{"formula": "Pt2PdGe", "sg": "C2/m", "xc": "r²SCAN", "bulk elastic modulus [GPa]": 188}
{"formula": "Ag4Ga3Al", "sg": "C2/m", "xc": "r²SCAN", "bulk elastic modulus [GPa]": 87}
{"formula": "Cr2P3", "sg": "C2/m", "xc": "r²SCAN", "bulk elastic modulus [GPa]": 96}
{"formula": "Ho3Tl5", "sg": "Cmcm", "xc": "r²SCAN", "bulk elastic modulus [GPa]": 63}